First-principles data

With DFT (PBEsol), we obtain for VFeMnGeN (Fmmm) (remark: doubtful) an average distance between V and its 2 nearest neighbours of 1.959 Å.